First-principles data

Crystal, Symmetry, System, Functional, Change in total cell magnetisation on addition of one sulfur atom [μB]
Y₂HfN₃, "Immm, No. 71", S interstitial, r²SCAN, 0.00
Ta₃Al₂C, "P4₁32, No. 213", S interstitial, r²SCAN, 0.00